Computed values

Formula  Symmetry  Method  Remark  Result
Mg2CdZn3Te6  P3m1  DFT-PBEsol  -  lowest optical phonon at the zone centre (negative if imaginary) 18.68 cm⁻¹
cubic TiPd₂In  Fm3̄m  DFT-r2SCAN  without LO-TO splitting  highest zone-center phonon 188 cm-1